MgSb₂O₁₀P₂ (space group P1, triclinic); r²SCAN; mean Bader basin volume (Mg) 5.3 Å³; mean Bader basin volume (Sb) 13.8 Å³; mean Bader basin volume (P) 2.9 Å³; mean Bader basin volume (O) 16.9 Å³
Li₄Be₃P₃O₁₂Br (space group P4̄3n, cubic); r²SCAN; electrons per atom (filled shells, P 3p) 1.1; band centre from the valence band top (filled shells, P 3p) -5.31 eV; electrons per atom (filled shells, O 2p) 5.1; band centre from the valence band top (filled shells, O 2p) -2.90 eV; electrons per atom (filled shells, Br 4p) 5.7; band centre from the valence band top (filled shells, Br 4p) -0.08 eV
Sr3AsCl3 (space group Pm-3m); r2SCAN+rVV10; field gradient Vzz (Sr) -10.9 ×10²¹ V/m²; field gradient's asymmetry (Sr) 0.00; quadrupole coupling size (Sr) 80.6 MHz; highest NQR line (Sr) 13.4 MHz; field gradient Vzz (As) 0.00 ×10²¹ V/m²; field gradient Vzz (Cl) -3.99 ×10²¹ V/m²
Sn₂Cd₂BaNa₂ (space group R3̄m, rhombohedral); r²SCAN; reflectance (450 nm) 50 %; reflectance (550 nm) 45 %; reflectance (633 nm) 44 %; reflectance (650 nm) 45 %
IrRh₄Y₂B₄ (space group Fmmm, orthorhombic); r²SCAN; mean Bader basin volume (Y) 14.5 Å³; mean Bader basin volume (Rh) 16.5 Å³; mean Bader basin volume (Ir) 19.7 Å³; mean Bader basin volume (B) 8.5 Å³
GaIn₄Zn (space group I422, tetragonal); r²SCAN; interband ε2 (0.5 eV) 279; interband ε2 (0.75 eV) 127; interband ε2 (1 eV) 69; interband ε2 (1.25 eV) 49; interband ε2 (1.5 eV) 35; interband ε2 (2 eV) 17
ScY₄Te₅ (space group I4/m, tetragonal); r2SCAN+rVV10; unscreened plasma energy of free electrons 4.63 eV; least unscreened plasma energy over polarisations 4.39 eV; lowest plasmon 16.14 eV; plasmonic quality −ε1/ε2 at 633 nm 0.55; sunlight absorbed by an opaque piece 45 %; daylight through a 10 nm film 76 %
Ni₈BP₂ (space group C2/m, monoclinic); r²SCAN; reflectance (450 nm) 50 %; reflectance (550 nm) 51 %; reflectance (633 nm) 54 %; reflectance (650 nm) 54 %
ZnSc₃O (space group P6₃/m, hexagonal); r²SCAN; quadrupole coupling size (Zn) 0.844 MHz; highest NQR line (Zn) 0.253 MHz; field gradient Vzz (O) -2.92 ×10²¹ V/m²; field gradient's asymmetry (O) 0.00; quadrupole coupling size (O) 1.81 MHz; highest NQR line (O) 0.542 MHz
Sn₃Ga₅Ba₂ (space group C2/c, monoclinic); r²SCAN; states at the Fermi level per eV per atom of its element (Ba 5d) 0.24; states at the Fermi level per eV per atom of its element (Ga 4s) 0.068; states at the Fermi level per eV per atom of its element (Ga 4p) 0.21; states at the Fermi level per eV per atom of its element (Sn 5s) 0.050; states at the Fermi level per eV per atom of its element (Sn 5p) 0.22
C₁₂H₁₄N₄S₂ (space group P1̄, triclinic); r2SCAN+rVV10; distance to the next valence band 0.40 eV
Ag₂CsAtCl₂ (space group P2₁/m, monoclinic); r2SCAN+rVV10; nearest neighbours (Ag–Cl) 2.61 Å; nearest neighbours (Ag–At) 2.95 Å; nearest neighbours (Cs–Cl) 3.41 Å